Calculated properties

- rhombohedral Mg₂GeSiO₆ (space group R3): r2SCAN meta-GGA (remark: doubtful: it includes the strain energy of another functional's geometry) formation energy from the elements -2.69 eV per atom
- VSnSSe3 (space group Pm): PBE+D3(BJ) formation energy from the elements -0.50 eV per atom